DFT results

* C$_{16}$H$_{14}$CuIN$_2$S$_3$ (space group P-1, No. 2): r²SCAN+rVV10 electron m* at 13° relative to [10−1] 3.2 m0, electron m* at 19° relative to [1−11] 4.4 m0, electron m* at 13° relative to [110] 11 m0
* Rb₂NaNbTe₄ (space group I4̄2m): r²SCAN+rVV10 average volume per atom 38 Å3/atom
* ZrMnNi$_6$ (space group P4/mmm, No. 123): DFT (r2SCAN) maximum ρλ over the transport axes 32.1 ×10⁻¹⁶ Ω m², charge-current spin polarization P$_j$ 26 %
* C$_{15}$H$_{18}$F$_2$O$_4$ (space group P2$_1$, No. 4): r²SCAN+rVV10 average volume per atom 9 Å3/atom
* LiCe5Te8 (space group C2): r²SCAN+rVV10 minimum Li–Te interatomic distance 3.08 Å, minimum Ce–Te interatomic distance 3.17 Å
* ZrIrAs (space group Imm2, No. 44): DFT (r2SCAN) wavelength at the reflectance minimum 530 nm, R$_{min}$ at the reflectivity dip 45 %
* MgSiF$_6$ (space group R-3, No. 148): DFT (r2SCAN) electric field gradient (EFG) V$_{zz}$ at magnesium nuclei -0.103 ×10²¹ V/m², electric field gradient asymmetry η at the magnesium nucleus 0.00, absolute value of the nuclear quadrupole coupling constant of magnesium 0.497 MHz, highest-frequency Mg NQR line 0.149 MHz, electric field gradient (EFG) V$_{zz}$ at silicon nuclei -0.069 ×10²¹ V/m², electric field gradient asymmetry η at the silicon nucleus 0.00
* Tl2Cu2S3 (space group Pnma): hybrid DFT (HSE06) calculated minimum direct energy gap 0.85 eV, calculated electronic band gap E$_g$ with SOC included 0.85 eV, calculated smallest direct gap including spin–orbit coupling (SOC) 0.85 eV